TiMnFePt (space group Pmmm) by PBEsol => cell length a 3.417 Å, cell length b 3.907 Å, unit cell dimension c 3.975 Å, volumetric mass density 11.07 g/cc, nearest-neighbor distance averaged over all atoms 2.595 Å, d_min(Fe–first shell) 2.595 Å
C10H8N2S2 (space group P2_1/c), under 3 GPa pressure by HSE06+D3 => cell length a 8.020 Å, cell length b 6.241 Å, unit cell dimension c 8.947 Å, volumetric mass density 1.785 g/cc, nearest-neighbor distance averaged over all atoms 1.233 Å, d_min(S–first shell) 1.713 Å
Au2GeS2Se2Sr (space group P2_12_12), ordered P21212 structure with 54% unlike-atom pairs by r²SCAN => average electron effective mass 0.45 mₑ
Fe8GaGe2 (space group Immm) by PET-OMat-S (machine-learned potential) (remark: doubtful: it relaxed to a cell whose proportions differ from the given one's by over 8%) => formation energy -0.03 eV/atom
ordered K0.25Rb0.75LiTe (space group Pmm2) by r²SCAN => volume 32.0 Å³ per atom
CsNdO2 (space group R-3m) by SevenNet-l3i5 (machine-learned potential) (remark: without LO-TO splitting) => highest-frequency Γ mode without LO–TO splitting 416 cm⁻¹
HfNbSi2W2 (space group Amm2) by PBEsol => N(E) within ~0.2 eV of EF 0.422 states/eV per atom
IrSbTe (space group Pmn2_1) by PBE0-1/3 => calculated band-gap energy 1.60 eV
CH4P2Te (space group P2_12_12), under 0.5 GPa pressure by r²SCAN+D3(BJ) => volumetric mass density 2.603 g/cc, nearest-neighbor distance averaged over all atoms 1.537 Å, average distance from the P site to its 2 nearest neighbors 1.419 Å
ScSe4Tl2Y (space group P2/m) by vdW-DF-cx => hole conductivity effective mass (directional harmonic mean) 0.240 mₑ
Pd7Al (space group I4/mmm) by EAM (force field) => Voigt–Reuss–Hill shear modulus 45.05 GPa, E_VRH 124.1 GPa, elastic stiffness coefficient c11 205.5 GPa, elastic stiffness coefficient c12 151.3 GPa, elastic stiffness coefficient c13 150.9 GPa, elastic stiffness coefficient c33 202.9 GPa
Sc4RuAu2Ga (space group R-3m) by r²SCAN+rVV10 => N(E) within ~0.2 eV of EF 0.574 states/eV per atom
C7H4Cl2O (space group P21), +1.5% biaxial strain in the (001) plane by HISS => average electron effective mass 3.45 mₑ
ordered NaGaGe0.5Sn0.5 (space group P-6m2) by SevenNet-l3i5 (machine-learned potential) => formation energy -0.11 eV/atom
CFeY2 (space group Immm), nonmagnetic calculation by PBEsol => N(E) within ~0.4 eV of EF 0.924 states/eV per atom, relative energy vs. the run started from ferromagnetic order 33.55 meV per Fe atom
CaMoN2 (space group Pmmn) by r²SCAN => Debye temperature from elastic wave velocities 578.0 K